{"compound": "RuAl containing 2.4% tantalum in place of aluminum", "method": "GGA-PBE", "antiphase boundary energy on the glide plane [mJ/m²]": 739, "antiphase boundary energy on the cross-slip plane [mJ/m²]": 1003, "change of the lattice constant by the solute [%]": 0.311, "site-exchange energy [eV]": 3.45}